Within PET-OMAD-S (machine-learned potential), W5NbRh2 (P-4m2) is found to have a minimum optical phonon frequency ω_min at the Γ point (imaginary modes negative) of 78.75 cm^-1.
Na2LiNb3O6 (Cm) was studied in MACE-MPA-0 (machine-learned potential), where its vt (polycrystal) equals 3.450 km/s and its Debye temperature from elastic wave velocities equals 512.7 K.
HfInSe (P4/nmm) was studied in MACE-MPA-0 (machine-learned potential), where its formation energy from the elements equals -0.6 eV/atom.
Within DFT-PBEsol, Cd5Hg2S6Se (Imm2) (+1% uniaxial strain along [100]) is found to have a minimum optical phonon frequency ω_min at the Γ point (imaginary modes negative) of 21.26 cm^-1.
Within DFT (r2SCAN), HfTa2Mo3C6 (P4/mmm) is found to have a mean atomic volume of 11 Å³/atom.
ZnHg3TeSe3 (Cm) was studied in DFT-PBEsol, where its formation energy from the elements equals -0.3 eV/atom.
ScYPt2 (P4/mmm) was studied in DFT-PBEsol, where its Debye temperature from elastic wave velocities equals 237.6 K.
Within DFT-PBEsol, CrIr3 (Pm-3m) (+3% uniaxial strain along [111]) is found to have a density of states N(E) averaged over approximately EF ± 0.2 eV of 0.734 states/eV per atom, a Fermi velocity averaged over the Fermi surface of 5.482 10⁵ m/s, a spin polarization P close to the Fermi level of 41.02 %, a highest spin moment of any atom of 1.695 Bohr magnetons, an energy difference ΔE with respect to the unstrained lattice of 24.38 meV/atom and a σ_uniaxial (tensile > 0) of 18.65 GPa.
Within hybrid DFT (HSE06), Ti2NbAl3 (Cmmm) is found to have a density of states N(E) averaged over approximately EF ± 0.2 eV of 0.479 states/eV per atom, a Voigt–Reuss–Hill shear modulus of 84.21 GPa, a VRH Young's modulus of 208.8 GPa, a Voigt-Reuss-Hill Poisson ratio ν_VRH of 0.240, a longitudinal wave velocity of the polycrystalline aggregate of 7.296 km/s and a vt (polycrystal) of 4.267 km/s.
wurtzite-kesterite copper zinc silicon sulfide (+2% uniaxial strain along [100]) was studied in DFT (r2SCAN), where its static dielectric constant equals 9.
Within DFT-PBEsol, R-niobium pentoxide (-3% uniaxial strain along [001], other dimensions held) is found to have a calculated direct gap Eg,dir of 2.561 eV. Experimentally, unstrained Nb2O5 (orthorhombic, Pbam) has a band gap of 3.5 eV.
InAl4P3As2 (Imm2) (-3.6% biaxial strain in the (001) plane) was studied in DFT-PBEsol, where its mean atomic volume equals 21 Å³/atom.
Within MS0, SiC2As4 (Pn-3m) is found to have a formation energy from the elements of 1.9 eV/atom.
ScPt2Zn (I4/mmm) (-0.75% uniaxial strain along [100]) was studied in HISS, where its mean atomic volume equals 16 Å³/atom.
Within r2SCAN+rVV10, Ca2La4Sn2CN (I4/mmm) is found to have a mean atomic volume of 26 Å³/atom.
Within hybrid DFT (HSE06), CaF2-type iron disilicide (+1% biaxial strain in the (111) plane) (remark: without LO-TO splitting) is found to have an ω_max(Γ) of 329 cm^-1.
In4AlP2As3 (R3m) was studied in DFT (r2SCAN) (remark: doubtful: two programs disagree under PBEsol), where its c-axis lattice thermal conductivity at 300 K equals 15.98 W/m·K.
KCoO2 (P4/nmm) (+2% biaxial strain in the (001) plane, other dimensions held) was studied in DFT (r2SCAN) (remark: not the ground state; without LO-TO splitting), where its ω_max(Γ) equals 773 cm^-1.
Mg2ZnSTe2 (Imm2) was studied in hybrid DFT (HSE06), where its mean atomic volume equals 28 Å³/atom.
Within DFT (r2SCAN), SrRuCdH6 (Cm) (remark: doubtful) is found to have an orientationally averaged effective hole mass (harmonic average) of 5.882 m0.
Within DFT-PBEsol, GaAlNP (P3m1) (remark: without LO-TO splitting) is found to have an ω_max(Γ) of 662 cm^-1.
Within hybrid DFT (HSE06), HfIr3 (Pm-3m) (+0.75% shear strain between [001] and [110]) is found to have a calculated band-gap energy of 0.0 eV.
Within r2SCAN-L, Pt3GeSe4Te4 (Cm) (remark: doubtful: it includes the strain energy of another functional's geometry) is found to have an excess enthalpy over a mechanical mixture of P21/m PtSeTe and P21/m GeSeTe of -2.202 meV/atom.
Mo2Ag2Cu (I4mm) (at 12 GPa) was studied in PET-OMat-S (machine-learned potential), where its mean atomic volume equals 15 Å³/atom.
Within AM05, Cu2ZnPbSe4 (I-42m) (remark: doubtful: it includes the strain energy of another functional's geometry) is found to have a formation energy from the elements of -0.3 eV/atom.
Within DFT-PBEsol, ordered CGe0.5Si3.5 (Imm2) is found to have a vt (polycrystal) of 4.805 km/s and a Debye temperature from elastic wave velocities of 630.5 K.
Li5PS (P4/mmm) was studied in DFT-PBEsol, where its formation energy from the elements equals -1.0 eV/atom.
RbLiCd3O4 (Cm) (+1% uniaxial strain along [010], other dimensions held) was studied in hybrid DFT (HSE06), where its mean distance to the closest neighbouring atom equals 2.188 Å, its shortest bond length from Li to its first coordination sphere equals 1.976 Å and its maximum first-shell bond length around lithium equals 2.120 Å.
Within MACE-MPA-0 (machine-learned potential), scandium(III) sulfide (Sc2S3) (R-3c) (+1.6% biaxial strain in the (11-20) plane, other dimensions held) is found to have an energy difference ΔE with respect to the unstrained lattice of 5.846 meV/atom and a mean in-plane stress (negative in compression) of 2.655 GPa.
Within MACE-MPA-0 (machine-learned potential), Al3Pt (Pm-3m) (remark: without LO-TO splitting) is found to have an ω_max(Γ) of 320 cm^-1.
barium indium tantalate (Ba2InTaO6) (Fm-3m) was studied in DFT (r2SCAN), where its minimum optical phonon frequency ω_min at the Γ point (imaginary modes negative) equals 68.85 cm^-1.
Within DD-RSH-CAM, PN2Br5 (P1) is found to have a calculated direct gap Eg,dir of 3.206 eV.